| Crystal | Space group | System | Method | Remark | Result |
|---|---|---|---|---|---|
| OH-terminated α-cristobalite SiO2(101) with 4.9 OH nm⁻² as single silanols | - | reaction O-Zr(NMe2)3* + H2 → O-ZrH(NMe2)2* + HNMe2 (co-reactant's ligand exchange; following O-H* + Zr(NMe2)4 → O-Zr(NMe2)3* + HNMe2; the grafted Zr is bonded to one O and one OH of the surface), computational cell spanning 1.63 nm^2 | rev-vdW-DF2//r2SCAN+rVV10 | not checked against measurements; the starting surface has a lower form | reactant adsorption energy (negative if bound) -0.11 eV; E(separated products) − E(separated reactants) 1.27 eV; ΔE_rxn (separated reactants → separated products, best site found) 1.01 eV; relative energy of the adsorbed product state before desorption (separated reactants = 0) 0.33 eV; ΔE_des (gaseous product) 0.93 eV |
| amorphous InGaZnO4 with 6.9 OH per nm² | - | band of the antisymmetric Sn-C stretch of CH3 bonded to Sn (2 modes per cell) at the reacting site before the step O-SnMe3* + H2O → O-SnMe2(OH)* + CH4 (earlier: SnMe4 binds at O-H and loses Me as CH4), 1.2 nm² cell | PBEsol | such values missed their lab check in r2SCAN+rVV10; one small patch, and a learned potential made the glass | intensity-weighted band center in the harmonic approximation 530 cm⁻¹ |
| AlN (aluminum nitride) | - | Sb_N, charge +1, spin 1/2, about C3v symmetry, nucleus: N with 4 Al at 1.87 to 1.90 Å, 3.07 Å from the atom with the most spin, mean of 3 alike | HSE06 | - | p-orbital spin population in the atom's PAW sphere 0.051 electrons |
| beta-silicon nitride | P6_3/m | Hf_Si-Si_N pair, charge -2, spin 1/2, on the N site with 3 Si at a mean 1.74 Å, about C1 symmetry, nucleus: Si with 1 N at 2.21 Å and 2 Si at 2.39 to 2.46 Å, part of the defect and with the most spin | HSE06 | - | local spin population from Voronoi analysis 0.312 electrons; s-orbital spin population in the atom's PAW sphere 0.003 electrons; p-orbital spin population in the atom's PAW sphere 0.146 electrons; d-orbital spin population in the atom's PAW sphere 0.001 electrons |
| otherwise H-covered InN(0001) | - | reaction NH3(g) + C2H5* → NH2* + C2H6(g) (exchange with a surface group; the molecule's H atom bonds to the surface group's C atom, and the rest of the molecule stays on the surface) at a surface In atom, H on three top atoms in four, a neighbouring In bears H, 1.30 nm² cell | HSE06-D3(BJ)//r2SCAN+rVV10 | not checked against measurements | forward reaction barrier from the adsorbed state 1.51 eV; transition state energy with respect to the isolated reactants -0.08 eV; barrier for the back reaction of the adsorbed products 0.52 eV |
| aqueous-phase [Ru(H2PO4)(OH)3(H2O)2] | - | octahedral, triplet, ligand bound by 1 phosphoryl O, protonated at phosphoryl O ×2; ligand, in any protonation state: phosphate | ωB97M-V/SMD//B3LYP-D4 with no outer waters | - | Ru charge in Knizia's intrinsic atomic orbital scheme 1.66 e; intrinsic atomic orbital (IAO) charge of the H2PO4 ligand -0.72 e; ⟨q_IAO⟩ of the OH ligands -0.41 e; average intrinsic atomic orbital (IAO) charge per coordinated water molecule 0.15 e; IAO charge on the most positive H 0.446 e; atomic spin population of ruthenium 1.61 |
| amorphous In-Zn mixed oxide with a molar In-to-Zn ratio of 1:2 | - | O atom (neighbours Zn at 1.94 Å (which has 4 O), Zn at 1.97 Å (4 O), Zn at 2.00 Å (4 O), In at 2.24 Å (6 O)), quenched sample no. 5, free of defects, convolved with a 1 eV broadening function, energies calibrated on the observed peak of ZnO | r2SCAN with a full core hole | such values missed their lab check; a learned potential made the glass | O K-edge XANES onset energy at σ = 0.25 Mb 532.09 eV; intensity-weighted mean energy of the O K-edge absorption (528–548 eV) 538.48 eV; X-ray absorption peak energy Ep (O K edge, 1st of 2 peaks) 534.7 eV; O K-edge NEXAFS peak energy (2nd peak out of 2) 540.9 eV |
| bare a-Al2O3 | - | C atom (in CH3O; bonded to 3 H and O) of reacted MeOH (split into CH3O (on Al) and H (on O)), 0.90 nm⁻² coverage | r2SCAN+rVV10 | one small patch, and a learned potential made the glass; other products may be lower | C-H bond distance 1.09 Å; C-O bond distance 1.42 Å; z − z(top heavy atom of the adsorbate-free surface) 1.9 Å |
| antipolar o-ZrO2 (Pbca) with 6.25% of cation sites occupied by Ca and 12.5% by Nb | - | σ = 0, single SQS configuration, Zr26Nb4Ca2O64 | LDA | not checked against measurements | smallest of the three pseudocubic lattice parameters 4.979 Å; intermediate edge length of the pseudocubic cell 5.030 Å; longest pseudocubic axis 5.207 Å |
| zinc-blende InP | F-43m | Be on In's site next to N on P's site, charge +2, Cs symmetry, local vibrational mode: the 8th highest of 9 found about its light atoms, in a phonon gap | r²SCAN | its lab check passed, but had no case like this | isotopic shift in harmonic frequency on replacing the defect's ¹⁴N with ¹⁵N -1.3 cm⁻¹ |
| unsupported ZnO(100) film (NaCl structure, Fm-3m, 8 cation layers) | - | (2×2) surface cell of 36 Å², 2 H2O adsorbed per side | one-shot HSE06 on r2SCAN+rVV10 orbitals and geometries | the same calculation in r2SCAN+rVV10 missed its lab check | γ_surf (mean of both faces, relative to the crystal and free H2O at 0 K) 0.23 J m-2; binding energy per adsorbed H2O relative to the pristine film (negative for favorable binding) -0.479 eV |
| gaseous TiF2Cl | - | name: chlorodifluorotitanium | binary-encounter-Bethe (BEB) theory on Hartree-Fock orbitals with an ωB97M-V threshold | not checked against measurements | maximum of the total ionization cross section σ_ion(E) for electron collisions 7.67 Å²; peak position of the electron-impact ionization cross section 94 eV |